Relaxed structures from a DFT study of the reaction O-H* + ZnEt2 → O-ZnEt* + C2H6 (first ligand exchange) on 4H-SiC(0001), with one OH on each top Si atom

They can include metastable forms, forms that only their symmetry keeps from distorting, and reference structures, such as a clean host or a free molecule. Many lattices were held, and may come from another functional. Learned potentials proposed many of the starting structures, and made any amorphous part.

A slab (50 C, 28 H, 12 O, 48 Si and 1 Zn atoms), relaxed in r2SCAN+rVV10 with the first 36 atoms held:
139
Lattice="10.6518 0 0 -5.3259 9.2248 0 0 0 27.5" pbc="T T F"
H 0 0 6
H 5.326 0 6
H 2.663 1.538 6
H 7.989 1.538 6
H 0 3.075 6
H 5.326 3.075 6
H -2.663 4.613 6
H 2.663 4.613 6
H 0 6.15 6
H 5.326 6.15 6
H -2.663 7.688 6
H 2.663 7.688 6
C 0 0 7.098
C 5.326 0 7.098
C 2.663 1.537 7.098
C 7.989 1.537 7.098
C 0 3.075 7.098
C 5.326 3.075 7.098
C -2.663 4.612 7.098
C 2.663 4.612 7.098
C 0 6.15 7.098
C 5.326 6.15 7.098
C -2.663 7.687 7.098
C 2.663 7.687 7.098
Si 3.551 0 7.729
Si 8.877 0 7.729
Si 0.888 1.537 7.729
Si 6.214 1.537 7.729
Si -1.775 3.075 7.729
Si 3.551 3.075 7.729
Si 0.888 4.612 7.729
Si 6.213 4.612 7.729
Si -1.775 6.15 7.729
Si 3.551 6.15 7.729
Si -4.438 7.687 7.729
Si 0.888 7.687 7.729
C 3.55 0.001 9.615
C 8.876 0.002 9.615
C 0.888 1.537 9.615
C 6.214 1.536 9.617
C -1.776 3.077 9.617
C 3.552 3.076 9.615
C 0.888 4.611 9.616
C 6.214 4.612 9.616
C -1.775 6.15 9.615
C 3.551 6.151 9.616
C -4.438 7.687 9.615
C 0.887 7.686 9.616
Si 0 0 10.244
Si 2.664 1.54 10.243
Si 7.99 1.54 10.246
Si -0.001 3.073 10.246
Si 5.327 3.073 10.245
Si -2.663 4.615 10.247
Si 2.664 4.614 10.243
Si -0.001 6.147 10.243
Si 5.327 6.149 10.245
Si -2.663 7.687 10.244
Si 2.663 7.69 10.243
Si -0.001 9.223 10.244
C 2.665 1.543 12.122
C 7.99 1.543 12.13
C -0.001 3.07 12.129
C 5.328 3.071 12.128
C -2.664 4.618 12.132
C 2.664 4.616 12.126
C -0.001 6.144 12.126
C 5.326 6.148 12.129
C -2.663 7.689 12.126
C 2.663 7.692 12.126
C -5.325 9.222 12.124
C -0.001 9.22 12.126
Si 1.777 0.007 12.757
Si 7.1 0.008 12.757
Si 4.438 1.532 12.76
Si 9.767 1.528 12.771
Si 1.774 3.08 12.759
Si 7.103 3.081 12.766
Si -0.888 4.605 12.764
Si 4.44 4.607 12.759
Si -3.553 6.157 12.766
Si 1.775 6.155 12.755
Si -0.889 7.68 12.76
Si 4.44 7.687 12.761
C 1.787 0.019 14.632
C 7.104 0.019 14.648
C 1.778 3.09 14.65
C 1.779 6.163 14.646
C 4.446 1.521 14.653
C 9.773 1.517 14.663
C 7.108 3.092 14.661
C -0.884 4.595 14.656
C 4.444 4.596 14.651
C -3.554 6.169 14.667
C -0.883 7.667 14.652
C 4.441 7.68 14.651
Si 2.67 7.707 15.231
Si 2.673 1.552 15.255
Si 8.006 1.555 15.269
Si 0.01 3.051 15.267
Si 5.337 3.056 15.26
Si -2.652 4.635 15.267
Si 2.671 4.626 15.252
Si 0.011 6.128 15.261
Si 5.319 6.141 15.254
Si -2.654 7.718 15.26
Si -5.298 9.206 15.311
Si 0.011 9.204 15.257
O 2.788 1.627 16.904
O 8.09 1.619 16.92
O 0.115 2.984 16.916
O 5.42 3.008 16.914
O -2.539 4.715 16.917
O 2.792 4.692 16.901
O 0.123 6.056 16.911
O 5.3 6.098 16.931
O -2.579 7.816 16.91
O 2.707 7.767 16.9
O -5.166 9.11 16.912
O 0.126 9.12 16.908
H -3.345 8.322 17.249
H 1.971 1.947 17.322
H 7.297 2.005 17.327
H -0.66 2.567 17.326
H 4.622 2.622 17.315
H 2.009 5.061 17.341
H 4.615 5.481 17.254
H -0.662 5.66 17.325
H 1.888 8.137 17.28
H -0.678 8.763 17.322
H 7.345 5.117 17.35
Zn 4.515 8.084 18.128
H 3.497 5.425 19.428
H 2.147 6.553 19.45
C 3.096 6.307 19.94
C 4.078 7.481 19.912
H 5.006 7.205 20.427
H 3.667 8.325 20.477
H 2.858 5.996 20.964

A slab (50 C, 28 H, 12 O, 48 Si and 1 Zn atoms), relaxed in r2SCAN+rVV10 with the first 36 atoms held:
139
Lattice="10.6518 0 0 -5.3259 9.2248 0 0 0 27.5" pbc="T T F"
H 0 0 6
H 5.326 0 6
H 2.663 1.538 6
H 7.989 1.538 6
H 0 3.075 6
H 5.326 3.075 6
H -2.663 4.613 6
H 2.663 4.613 6
H 0 6.15 6
H 5.326 6.15 6
H -2.663 7.688 6
H 2.663 7.688 6
C 0 0 7.098
C 5.326 0 7.098
C 2.663 1.537 7.098
C 7.989 1.537 7.098
C 0 3.075 7.098
C 5.326 3.075 7.098
C -2.663 4.612 7.098
C 2.663 4.612 7.098
C 0 6.15 7.098
C 5.326 6.15 7.098
C -2.663 7.687 7.098
C 2.663 7.687 7.098
Si 3.551 0 7.729
Si 8.877 0 7.729
Si 0.888 1.537 7.729
Si 6.214 1.537 7.729
Si -1.775 3.075 7.729
Si 3.551 3.075 7.729
Si 0.888 4.612 7.729
Si 6.213 4.612 7.729
Si -1.775 6.15 7.729
Si 3.551 6.15 7.729
Si -4.438 7.687 7.729
Si 0.888 7.687 7.729
C 3.55 0.001 9.616
C 8.876 0.001 9.615
C 0.888 1.537 9.616
C 6.213 1.536 9.616
C -1.774 3.076 9.615
C 3.551 3.076 9.616
C 0.888 4.612 9.617
C 6.214 4.611 9.616
C -1.775 6.151 9.616
C 3.551 6.15 9.615
C -4.438 7.686 9.616
C 0.887 7.686 9.616
Si 2.663 1.539 10.245
Si 7.989 1.539 10.243
Si 0.001 3.074 10.245
Si 5.326 3.073 10.244
Si -2.662 4.613 10.245
Si 2.663 4.614 10.245
Si 0 6.149 10.247
Si 5.326 6.148 10.243
Si -2.662 7.689 10.245
Si 2.663 7.688 10.243
Si -5.326 9.223 10.243
Si -0.001 9.223 10.246
C 2.664 1.542 12.128
C 7.989 1.542 12.123
C 0.002 3.072 12.128
C 5.326 3.071 12.127
C -2.662 4.616 12.127
C 2.663 4.616 12.129
C -0.001 6.147 12.131
C 5.326 6.146 12.125
C -2.661 7.691 12.129
C 2.662 7.69 12.123
C -0.001 9.221 12.127
C 5.325 9.221 12.125
Si 1.774 0.006 12.756
Si 7.101 0.006 12.759
Si 4.441 1.531 12.765
Si 9.763 1.533 12.757
Si 1.777 3.08 12.763
Si 7.101 3.079 12.76
Si -0.886 4.607 12.764
Si 4.439 4.607 12.76
Si -3.55 6.154 12.757
Si 1.774 6.156 12.764
Si -0.885 7.685 12.771
Si 4.436 7.681 12.758
C 1.779 0.014 14.649
C 7.11 0.016 14.637
C 9.771 1.523 14.646
C -3.546 6.162 14.649
C 4.441 7.671 14.648
C 4.447 1.526 14.655
C 1.785 3.089 14.661
C 7.107 3.088 14.652
C -0.88 4.595 14.656
C 4.444 4.601 14.651
C 1.779 6.166 14.656
C -0.881 7.677 14.668
Si 2.682 1.551 15.246
Si -2.653 7.701 15.242
Si 8.001 1.549 15.255
Si 0.013 3.053 15.264
Si 5.339 3.062 15.259
Si -2.649 4.626 15.259
Si 2.677 4.635 15.262
Si 0.01 6.133 15.272
Si 5.337 6.135 15.255
Si 2.669 7.713 15.258
Si 0.025 9.216 15.31
Si 5.332 9.207 15.252
O 2.782 1.58 16.917
O 8.125 1.62 16.903
O 0.12 2.963 16.913
O 5.455 3.039 16.911
O -2.536 4.7 16.909
O 2.79 4.703 16.913
O 0.106 6.035 16.922
O 5.454 6.087 16.907
O -2.624 7.76 16.913
O 2.746 7.797 16.908
O -5.23 9.129 16.903
O 0.121 9.181 16.915
H 1.962 1.891 17.34
H 7.297 1.887 17.334
H -0.687 2.604 17.32
H 7.295 4.997 17.334
H 1.989 5.062 17.33
H -0.681 5.623 17.315
H 4.642 5.77 17.336
H -3.51 7.897 17.298
H 1.939 8.202 17.279
H 4.598 8.806 17.305
H 4.623 2.822 17.356
Zn -1.286 9.086 18.124
H -4.159 8.83 19.262
H -3.333 7.332 19.69
C -2.08 9.116 19.887
C -3.428 8.392 19.951
H 3.122 0.938 20.192
H -1.382 8.678 20.609
H -3.873 8.435 20.952

A slab (50 C, 28 H, 12 O, 48 Si and 1 Zn atoms), relaxed in r2SCAN+rVV10 with the first 36 atoms held:
139
Lattice="10.6518 0 0 -5.3259 9.2248 0 0 0 27.5" pbc="T T F"
H 0 0 6
H 5.326 0 6
H 2.663 1.538 6
H 7.989 1.538 6
H 0 3.075 6
H 5.326 3.075 6
H -2.663 4.613 6
H 2.663 4.613 6
H 0 6.15 6
H 5.326 6.15 6
H -2.663 7.688 6
H 2.663 7.688 6
C 0 0 7.098
C 5.326 0 7.098
C 2.663 1.537 7.098
C 7.989 1.537 7.098
C 0 3.075 7.098
C 5.326 3.075 7.098
C -2.663 4.612 7.098
C 2.663 4.612 7.098
C 0 6.15 7.098
C 5.326 6.15 7.098
C -2.663 7.687 7.098
C 2.663 7.687 7.098
Si 3.551 0 7.729
Si 8.877 0 7.729
Si 0.888 1.537 7.729
Si 6.214 1.537 7.729
Si -1.775 3.075 7.729
Si 3.551 3.075 7.729
Si 0.888 4.612 7.729
Si 6.213 4.612 7.729
Si -1.775 6.15 7.729
Si 3.551 6.15 7.729
Si -4.438 7.687 7.729
Si 0.888 7.687 7.729
C 3.55 0.001 9.615
C 8.876 0.002 9.615
C 0.888 1.537 9.615
C 6.214 1.536 9.617
C -1.776 3.077 9.617
C 3.552 3.076 9.615
C 0.888 4.61 9.616
C 6.214 4.612 9.617
C -1.776 6.15 9.615
C 3.551 6.151 9.616
C -4.438 7.686 9.616
C 0.887 7.686 9.616
Si 0 -0.001 10.245
Si 2.664 1.54 10.243
Si 7.99 1.54 10.246
Si -0.001 3.072 10.246
Si 5.327 3.073 10.245
Si -2.663 4.614 10.247
Si 2.664 4.613 10.243
Si -0.001 6.147 10.243
Si 5.326 6.149 10.245
Si -2.663 7.687 10.244
Si 2.663 7.69 10.243
Si -0.001 9.223 10.244
C 2.664 1.543 12.123
C 7.991 1.543 12.13
C -0.001 3.069 12.129
C 5.328 3.071 12.129
C -2.664 4.618 12.132
C 2.664 4.615 12.126
C -0.001 6.144 12.125
C 5.326 6.147 12.128
C -2.663 7.689 12.126
C 2.663 7.692 12.126
C -5.325 9.222 12.124
C -0.001 9.22 12.126
Si 1.777 0.007 12.758
Si 7.1 0.009 12.756
Si 4.438 1.531 12.761
Si 9.767 1.527 12.772
Si 1.774 3.08 12.76
Si 7.103 3.081 12.766
Si -0.888 4.605 12.763
Si 4.439 4.607 12.76
Si -3.553 6.157 12.766
Si 1.775 6.154 12.754
Si -0.888 7.68 12.76
Si 4.44 7.687 12.761
C 1.787 0.019 14.633
C 7.104 0.02 14.646
C 1.779 6.163 14.644
C 4.446 1.521 14.654
C 9.773 1.515 14.665
C 1.779 3.09 14.651
C 7.108 3.092 14.662
C -0.884 4.595 14.656
C 4.444 4.596 14.654
C -3.554 6.17 14.666
C -0.882 7.667 14.652
C 4.441 7.679 14.65
Si 2.669 7.707 15.227
Si 2.673 1.551 15.256
Si 8.006 1.554 15.269
Si 0.01 3.051 15.267
Si 5.338 3.055 15.261
Si -2.652 4.635 15.267
Si 2.671 4.627 15.254
Si 0.012 6.128 15.259
Si 5.32 6.141 15.253
Si -2.653 7.717 15.259
Si -5.298 9.204 15.314
Si 0.011 9.203 15.257
O 2.787 1.628 16.905
O 8.091 1.619 16.921
O 0.115 2.984 16.917
O 5.42 3.007 16.915
O -2.539 4.718 16.917
O 2.78 4.699 16.906
O 0.128 6.053 16.909
O 5.309 6.098 16.93
O -2.576 7.815 16.91
O 2.71 7.768 16.892
O -5.164 9.104 16.915
O 0.126 9.117 16.909
H 1.969 1.945 17.322
H 7.295 1.999 17.327
H -0.663 2.569 17.326
H 4.623 2.622 17.317
H 1.976 5.05 17.324
H 7.344 5.12 17.348
H 4.624 5.487 17.262
H -0.661 5.667 17.325
H 1.886 8.112 17.284
H -3.343 8.317 17.25
H -0.676 8.755 17.322
Zn 4.507 8.088 18.13
H 2.086 6.524 19.252
H 1.899 8.171 19.839
C 3.969 7.453 19.877
C 2.456 7.24 19.994
H 4.495 6.51 20.072
H 4.309 8.148 20.652
H 2.167 6.857 20.98

A slab (50 C, 28 H, 12 O, 48 Si and 1 Zn atoms), relaxed in r2SCAN+rVV10 with the first 36 atoms held:
139
Lattice="10.6518 0 0 -5.3259 9.2248 0 0 0 27.5" pbc="T T F"
H 0 0 6
H 5.326 0 6
H 2.663 1.538 6
H 7.989 1.538 6
H 0 3.075 6
H 5.326 3.075 6
H -2.663 4.613 6
H 2.663 4.613 6
H 0 6.15 6
H 5.326 6.15 6
H -2.663 7.688 6
H 2.663 7.688 6
C 0 0 7.098
C 5.326 0 7.098
C 2.663 1.537 7.098
C 7.989 1.537 7.098
C 0 3.075 7.098
C 5.326 3.075 7.098
C -2.663 4.612 7.098
C 2.663 4.612 7.098
C 0 6.15 7.098
C 5.326 6.15 7.098
C -2.663 7.687 7.098
C 2.663 7.687 7.098
Si 3.551 0 7.729
Si 8.876 0 7.729
Si 0.888 1.537 7.729
Si 6.214 1.537 7.729
Si -1.775 3.075 7.729
Si 3.551 3.075 7.729
Si 0.888 4.612 7.729
Si 6.214 4.612 7.729
Si -1.775 6.15 7.729
Si 3.551 6.15 7.729
Si -4.438 7.687 7.729
Si 0.888 7.687 7.729
C 3.551 0.001 9.615
C 8.877 0.001 9.616
C 0.888 1.536 9.616
C 6.214 1.537 9.616
C -1.775 3.077 9.616
C 3.552 3.076 9.616
C 0.889 4.611 9.616
C 6.214 4.612 9.617
C -1.775 6.15 9.615
C 3.551 6.151 9.617
C -4.438 7.686 9.616
C 0.889 7.686 9.616
Si 2.663 1.539 10.244
Si 7.99 1.539 10.245
Si 0.001 3.073 10.244
Si 5.327 3.074 10.245
Si -2.663 4.614 10.245
Si 2.664 4.614 10.245
Si 0.001 6.148 10.243
Si 5.326 6.15 10.247
Si -2.663 7.688 10.243
Si 2.665 7.689 10.246
Si 0 9.223 10.243
Si 5.326 9.223 10.246
C 2.664 1.542 12.124
C 7.99 1.542 12.128
C 0.001 3.072 12.126
C 5.327 3.072 12.128
C -2.663 4.617 12.128
C 2.665 4.616 12.128
C 0.001 6.147 12.125
C 5.325 6.148 12.131
C -2.663 7.69 12.124
C 2.665 7.691 12.129
C -0.001 9.221 12.125
C 5.326 9.221 12.127
Si 1.775 0.006 12.76
Si 7.1 0.006 12.755
Si -0.883 1.532 12.763
Si 4.438 1.533 12.759
Si 1.776 3.08 12.761
Si 7.102 3.081 12.761
Si -0.887 4.608 12.758
Si 4.44 4.607 12.765
Si -3.551 6.157 12.763
Si 1.776 6.155 12.759
Si -0.89 7.682 12.758
Si 4.441 7.685 12.772
C 1.784 0.016 14.639
C 7.106 0.015 14.647
C 4.445 1.523 14.649
C -0.882 4.602 14.648
C -0.885 7.672 14.648
C -0.877 1.527 14.653
C 1.782 3.088 14.654
C 7.11 3.09 14.659
C 4.447 4.595 14.656
C -3.546 6.166 14.656
C 1.78 6.163 14.652
C 4.445 7.677 14.67
Si 8.008 1.553 15.239
Si 2.674 7.702 15.245
Si 2.675 1.549 15.257
Si 0.014 3.064 15.258
Si 5.339 3.053 15.265
Si -2.649 4.635 15.26
Si 2.678 4.626 15.261
Si 0.01 6.135 15.255
Si 5.338 6.133 15.273
Si -2.656 7.713 15.259
Si -5.301 9.217 15.312
Si 0.008 9.206 15.253
O 2.8 1.616 16.905
O 8.114 1.584 16.907
O 0.13 3.047 16.909
O 5.452 2.965 16.914
O -2.531 4.695 16.912
O 2.792 4.7 16.909
O 5.441 6.034 16.921
O 0.119 6.087 16.907
O -2.578 7.795 16.909
O 2.695 7.773 16.918
O 0.107 9.122 16.905
O -5.21 9.184 16.917
H 1.971 1.867 17.341
H 7.296 1.879 17.346
H 4.645 2.615 17.327
H 1.968 4.986 17.336
H 7.316 5.044 17.332
H 4.65 5.637 17.322
H -0.698 5.775 17.329
H 1.803 7.933 17.281
H -3.388 8.19 17.284
H -0.72 8.808 17.31
H -0.714 2.892 17.357
Zn 4.016 9.17 18.112
H 6.542 0.715 19.193
H 7.601 2.04 19.674
C 8.525 0.063 19.863
C 7.319 1.008 19.909
H 2.892 8.276 20.157
H 9.269 0.373 20.605
H 6.848 1.027 20.899

A slab (50 C, 28 H, 12 O, 48 Si and 1 Zn atoms), relaxed in r2SCAN+rVV10 with the first 36 atoms held:
139
Lattice="10.6518 0 0 -5.3259 9.2248 0 0 0 27.5" pbc="T T F"
H 0 0 6
H 5.326 0 6
H 2.663 1.538 6
H 7.989 1.538 6
H 0 3.075 6
H 5.326 3.075 6
H -2.663 4.613 6
H 2.663 4.613 6
H 0 6.15 6
H 5.326 6.15 6
H -2.663 7.688 6
H 2.663 7.688 6
C 0 0 7.098
C 5.326 0 7.098
C 2.663 1.537 7.098
C 7.989 1.537 7.098
C 0 3.075 7.098
C 5.326 3.075 7.098
C -2.663 4.612 7.098
C 2.663 4.612 7.098
C 0 6.15 7.098
C 5.326 6.15 7.098
C -2.663 7.687 7.098
C 2.663 7.687 7.098
Si 3.551 0 7.729
Si 8.877 0 7.729
Si 0.888 1.537 7.729
Si 6.214 1.537 7.729
Si -1.775 3.075 7.729
Si 3.551 3.075 7.729
Si 0.888 4.612 7.729
Si 6.213 4.612 7.729
Si -1.775 6.15 7.729
Si 3.551 6.15 7.729
Si -4.438 7.687 7.729
Si 0.888 7.687 7.729
C 3.55 0.002 9.615
C 8.876 0.001 9.615
C 0.888 1.537 9.616
C 6.214 1.537 9.615
C -1.774 3.077 9.615
C 3.551 3.077 9.617
C 0.888 4.612 9.617
C 6.214 4.611 9.616
C -1.775 6.151 9.616
C 3.551 6.15 9.615
C -4.438 7.686 9.615
C 0.888 7.686 9.615
Si 5.326 -0.001 10.244
Si 2.664 1.54 10.246
Si 7.99 1.54 10.242
Si 0.001 3.074 10.245
Si 5.326 3.073 10.246
Si -2.662 4.614 10.243
Si 2.663 4.615 10.247
Si 0 6.149 10.245
Si 5.325 6.148 10.243
Si -2.663 7.69 10.243
Si 2.663 7.687 10.244
Si 5.325 9.223 10.243
C 2.665 1.544 12.129
C 7.99 1.544 12.122
C 0.002 3.072 12.128
C 5.325 3.069 12.129
C -2.662 4.616 12.125
C 2.662 4.618 12.132
C 0 6.147 12.128
C 5.325 6.145 12.125
C -2.663 7.693 12.125
C 2.663 7.689 12.125
C 0 9.222 12.124
C 5.325 9.221 12.125
Si 1.774 0.01 12.755
Si 7.102 0.007 12.756
Si 4.441 1.528 12.771
Si 9.764 1.532 12.759
Si 1.778 3.081 12.766
Si 7.1 3.08 12.759
Si -0.887 4.607 12.759
Si 4.438 4.605 12.764
Si -3.552 6.155 12.754
Si 1.773 6.157 12.766
Si -0.886 7.687 12.76
Si 4.437 7.681 12.759
C 1.778 0.021 14.644
C 7.113 0.019 14.631
C -3.547 6.163 14.643
C -0.886 7.679 14.649
C -0.88 1.523 14.651
C 4.447 1.515 14.664
C 1.783 3.092 14.661
C 7.104 3.09 14.651
C -0.883 4.596 14.653
C 4.442 4.596 14.655
C 1.771 6.17 14.667
C 4.444 7.668 14.651
Si -2.658 7.709 15.226
Si 2.68 1.554 15.268
Si 7.999 1.552 15.254
Si 0.012 3.056 15.26
Si 5.335 3.051 15.267
Si -2.655 4.628 15.254
Si 2.674 4.636 15.266
Si -0.007 6.142 15.253
Si 5.337 6.129 15.259
Si 2.673 7.719 15.259
Si -5.315 9.205 15.255
Si 0.029 9.204 15.312
O 2.763 1.618 16.92
O 8.115 1.629 16.903
O 0.094 3.005 16.914
O 5.44 2.984 16.916
O -2.542 4.701 16.905
O 2.788 4.716 16.916
O -0.024 6.101 16.93
O 5.449 6.055 16.909
O -2.62 7.771 16.89
O 2.749 7.817 16.909
O -5.199 9.122 16.906
O 0.166 9.102 16.913
H 1.982 8.32 17.248
H 7.297 1.946 17.321
H 1.966 1.997 17.325
H -0.703 2.619 17.314
H 4.662 2.569 17.325
H 2.019 5.115 17.349
H 7.31 5.057 17.328
H -0.71 5.489 17.259
H 4.661 5.665 17.323
H -3.438 8.134 17.28
H 4.651 8.76 17.322
Zn -0.819 8.083 18.122
H -3.448 6.984 19.35
C -1.389 7.51 19.879
H -3.266 8.639 19.923
H -1.064 6.472 20.025
C -2.906 7.613 20.064
H -0.875 8.093 20.65
H -3.222 7.299 21.066
